Calculated properties

surface reaction SiIOC(CH3)(CHC(CH3)(O))(ads) → acac(ads) + SiI(ads) on CoSi2(111) with Si termination, acac: acetylacetonate; RPBE//rev-vdW-DF2 (remark: not checked against measurements); reaction energy with each species adsorbed separately -0.31 eV
the gas-phase dissociative electron attachment e⁻ + GeMe3(Me-amd) → GeMe3⁻ + Me-amd, Me-amd: N,N'-dimethylacetamidinato; PBE0-D3(BJ)//ωB97X-D3(BJ) (remark: not checked against measurements); 0 K thermochemical limit for the reaction 2.14 eV
hydrogen-covered silicon (001) 2×1 surface, reaction H* + H* → H2(g) (recombinative desorption) at neighbouring atoms of two dimers in one row (Ge-H and Ge-H), lateral cell area of 2.36 nm²; rev-vdW-DF2//r2SCAN+rVV10 (remark: r2SCAN+rVV10 missed its lab check on barriers); activation energy 1.37 eV; barrier for the back reaction of the adsorbed products -0.09 eV; overall reaction barrier, maximum energy rise from any state to a subsequent state, including product desorption 1.54 eV
monoclinic Ga2O3, calcium interstitial defect, at the global minimum of its migration energy profile; r²SCAN (remark: a rival form or path lies close; not checked against measurements); lowest principal value of the elastic dipole tensor for q = +2, EF = E_VBM (positive = expansive) 14.7 eV; median eigenvalue of Pij for q = +2 and EF = Ev (positive = lattice expansion) 17.3 eV; largest principal value of the elastic dipole tensor in charge state +2 with the Fermi level at the VBM (positive for lattice expansion) 32.0 eV
gas-phase dissociative electron attachment e⁻ + ZnH(iPr) → Zn(iPr)⁻ + H; CCSD(T)//ωB97X-D3(BJ) (remark: not checked against measurements); 0 K thermochemical limit for the reaction 2.43 eV
a-InGaZnO (In:Ga:Zn = 3:2:1), In atom (with a share of the trapped electrons; neighbours O at 2.10, 2.25, 2.27 and 2.29 Å; nearest metal Ga at 2.88 Å; 1.88 Å from the defect) at an O vacancy (charge 0; the missing O was bonded to 2 In and 2 Ga; nearest metals In at 1.9 Å, Ga at 2.2 Å, In at 2.3 Å, Ga at 2.4 Å and In at 2.9 Å); r²SCAN (remark: such values missed their lab check, which had only other elements; a learned potential made the glass); ¹¹⁵In NQCC (C_Q) -310 MHz; EFG asymmetry parameter η 0.78
Ti_Si in CoSi(100) (Co/Si-terminated, site depth 3.0 Å); BEEF-vdW on rescaled rev-vdW-DF2 geometries (remark: the same calculation in rev-vdW-DF2 missed its lab check on pure metals; the clean slab may be magnetic); substitutional formation energy E_form (Ti supplied by solid titanium, Si removed to solid silicon) 0.17 eV
monoclinic InGaZnO4 [P2/m, #10], oxygen-site vacancy complexed with nitrogen on the oxygen site, Ga and Zn ordered in rows, charge 0, spin 1/2, on the O site with 2 Ga and 2 Zn at a mean 1.99 Å and the O site with 2 Ga and 2 Zn at a mean 2.03 Å, about C1 symmetry, nucleus: In with 6 O at 2.16 to 2.24 Å, 4.85 Å from the atom with the most spin; r2SCAN on HSE06 geometries (remark: this charge is never the stable one); ¹¹⁵In nuclear quadrupole coupling constant 178 MHz; local spin population from Voronoi analysis 0.002 electrons